DFT results

At the r²SCAN+rVV10 level, As1 Ge1 In1 O6 in P4<sub>2</sub>nm shows a formation enthalpy of -1.62 eV per atom.